First-principles data

When the neutral point defect Bi_Te (next to 1 Bi, 1 Ge and 2 Sb) in GeBiSbTe4 [P2] (relative to the pure elements, supercell of 28 atoms) is calculated with vdW-DF3-opt2 (remark: doubtful: it includes the strain energy of another functional's geometry), the formation energy is 0.6 eV.
We ran r²SCAN+D3(BJ) on a two-dimensional structure of monoclinic SnPt$_{3}$S$_{4}$Se$_{4}$ [Cm, no. 8] (layer count 1) and found that its cleavage energy is 0.4 J/m².
We ran PBEsol+DMFT on tetragonal Ba$_{2}$LaTi$_{2}$O$_{7}$ [I4/mmm, no. 139] and found that its largest lasting moment of a d shell in the paramagnet is 0.207 μB and its largest instantaneous moment of a d shell is 1.253 μB.
We ran r²SCAN+rVV10 on a sheet of Sn2NiF6 [P-3] (1 layer) and found that its largest spin moment on one atom is 1.751 μB.
We ran DFT (r2SCAN) on rhombohedral PtNiF$_{2}$(11-20) [R-3m, no. 166] (7.0 Å slab) and found that its mean distance to the nearest neighbour is 2.062 Å, its distance between the film's outermost nuclei is 6.229 Å and its shortest distance between two atoms is 1.849 Å.
We ran DFT (PBEsol) on the (11-20) surface of Cr2SbTe6 [P-31m] (7.0 Å film) (remark: not the ground state) and found that its calculated band gap is 0.0 eV.
We ran DFT (PBEsol) on trigonal MgBeSe$_{2}$(11-20) [P3m1, no. 156] (9.7 Å slab) and found that its calculated band gap is 2.9 eV.
When substitutional gallium on the cadmium site (Ga$_\text{Cd}$) (site 1 of 4) in monoclinic Mg$_{3}$Cd$_{4}$S$_{6}$Se [Cm, no. 8] (1 in every 8 substituted) is calculated with DFT (PBEsol), the substitution energy is 0.9 eV.
We ran r²SCAN+rVV10 on a neutral aluminum-on-ruthenium antisite (Al$_\text{Ru}$) in cubic MnRuNiAl [F-43m, no. 216] (supercell size: 32 atoms) and found that its density of states within about 0.4 eV of the Fermi level is 0.423 states/eV per atom, its spin polarisation near the Fermi level is 71.38 %, its net spin moment of the cell is 33.06 μB and its largest spin moment on one atom is 3.539 μB.
When a neutral silicon vacancy (V$_\text{Si}$) in rhombohedral SnGe$_{3}$Si$_{2}$N$_{8}$ [R-3m, no. 166] (supercell size: 56 atoms) is calculated with DFT (r2SCAN) (remark: doubtful: the moment doesn't fit the electron count, so bands are partly filled on this k-mesh), the net spin moment of the cell is 3.863 μB and the largest spin moment on one atom is 0.564 μB.
When substitutional germanium on the silicon site (Ge$_\text{Si}$) (6-fold site) in rhombohedral BaAu$_{6}$Si$_{8}$ [R-3, no. 148] (1 in every 16 substituted) is calculated with r²SCAN+SOC, the substitution energy is 0.2 eV.
We ran r²SCAN+D3(BJ)-ATM on orthorhombic Ti$_{5}$Nb(010) [Amm2, no. 38] (6.5 Å slab) (remark: doubtful: it includes the strain energy of another functional's geometry) and found that its surface energy is 2.2 J/m².
When cubic AgGa$_{7}$ [Fm-3m, no. 225] is calculated with hybrid DFT (HSE06) (remark: doubtful), the density of states within about 0.4 eV of the Fermi level is 0.366 states/eV per atom.
We ran PET-OMat-S (machine-learned potential) on tetragonal SrPdZnGa$_{2}$ [I-4m2, no. 119] and found that its bulk modulus is 61 GPa.
When hexagonal SrNi$_{3}$Ge$_{2}$(10-10) [P6$_{3}$/mmc, no. 194] (6.9 Å slab) is calculated with DFT (PBEsol), the work function is 4.2 eV.
When tetragonal K$_{3}$InBr$_{4}$(100) [I4/mmm, no. 139] (16.3 Å slab) is calculated with DFT (r2SCAN), the calculated smallest direct gap is 2.825 eV.
When monoclinic LaYFe$_{2}$CGe$_{2}$(010) [Cm, no. 8] (10.0 Å slab) is calculated with DFT (r2SCAN) (remark: doubtful), the surface energy is 1.6 J/m².
We ran HSE06+D3 on a two-dimensional structure of monoclinic Sn$_{3}$GeS$_{4}$Se$_{4}$ [Pm, no. 6] (layer count 1) and found that its ionization potential is 6.5 eV.
When a neutral F interstitial in Ga3Al2BAs6 [P3m1] (48-atom cell, from the pure elements) is calculated with SevenNet-0+D3(BJ) (machine-learned potential), the formation energy is -3.0 eV.
We ran DFT (PBEsol) on rhombohedral Na$_{4}$In$_{3}$RhSe$_{8}$ [R-3m, no. 166] and found that its shear modulus (Hill average) is 25.77 GPa, its Young's modulus (Hill average) is 64.90 GPa, its elastic constant C11 is 97.54 GPa, its elastic constant C12 is 31.94 GPa, its elastic constant C13 is 24.12 GPa and its elastic constant C33 is 61.16 GPa.
We ran r²SCAN+SOC on a neutral zirconium vacancy (V$_\text{Zr}$) (site 1 of 2) in tetragonal MgZr$_{3}$Pd$_{12}$ [P4/mmm, no. 123] (relative to the pure elements, supercell of 32 atoms) (remark: doubtful: it includes the strain energy of another functional's geometry) and found that its formation energy is 4.8 eV.
When a neutral yttrium vacancy (V$_\text{Y}$) in rhombohedral YScSe$_{2}$ [R3m, no. 160] (supercell size: 28 atoms) is calculated with DFT (PBEsol), the density of states within about 0.4 eV of the Fermi level is 0.406 states/eV per atom.
We ran optB88-vdW on a two-dimensional structure of trigonal HfSnPtS$_{6}$ [P312, no. 149] (layer count 1) (remark: doubtful: it includes the strain energy of another functional's geometry) and found that its formation energy is -0.8 eV per atom.
When substitutional antimony on the selenium site (Sb$_\text{Se}$) in trigonal CdZn$_{5}$SeTe$_{5}$ [P3m1, no. 156] (1 in every 4 substituted) is calculated with r²SCAN+rVV10 (remark: doubtful: the moment doesn't fit the electron count, so bands are partly filled on this k-mesh), the net spin moment of the cell is 0.778 μB and the largest spin moment on one atom is 0.183 μB.